Computed values

[r2SCAN] H4MnO2BrCl [Cm], +1% uniaxial strain along [010] (remark: doubtful): m_h* (harmonic average over directions) = 1.859 m0
[PBEsol] monoclinic GaAlO3 [C2/m]: m_h* (harmonic average over directions) = 4.030 m0